ordered Mg₀.₂Hg₀.₈S₀.₂Te₀.₈ [No. 44], -2% uniaxial strain along [001] / GGA-PBEsol / lowest optical phonon frequency at Γ (imaginary shown as negative): 13.63 cm-1